DFT results

Calculations on SiCl4 adsorbed on Si-terminated NbSi2(10-12) precovered with 16.3 F per nm² (1.53 nm² cell) with rev-vdW-DF2 (remark: the surface itself rearranges; the layer rearranges into a lower form than its reference; the layer has a lower arrangement that the search missed; may include a further rebuilding of the surface) yield a longest Cl-Si bond length within the adsorbate of 2.04 Å.
With rev-vdW-DF2, we obtain for SiCl4 adsorbed on Ni/Si-terminated NiSi(111) precovered with 1.9 dmap per nm² (1.54 nm² cell, dmap: 1-dimethylamino-2-propoxide) (remark: the layer has a lower arrangement that the search missed) a longest Cl-Si bond length within the adsorbate of 2.05 Å.